VSn2 (P6_422) | PW91 | average DOS within approximately ±0.2 eV of the Fermi level: 0.572 states/eV per atom | degree of spin polarisation around EF: 13.02 % | highest spin magnetic moment among all atomic sites: 1.030 μ_B
HfVSe4, sheet | PW91 | average DOS within approximately ±0.2 eV of the Fermi level: 0.426 states/eV per atom | degree of spin polarisation around EF: 75.31 % | highest spin magnetic moment among all atomic sites: 1.138 μ_B